Computed values

AgSc<sub>3</sub>N (space group P4/mbm) by r2SCAN → nearest neighbours (Sc–N) 2.21 Å, nearest neighbours (Sc–Ag) 2.96 Å
CrScLa<sub>2</sub>Se<sub>6</sub> (space group P2<sub>1</sub>/c) by r2SCAN → nearest neighbours (Cr–Se) 2.53 Å, nearest neighbours (Sc–Se) 2.65 Å, nearest neighbours (La–Se) 2.98 Å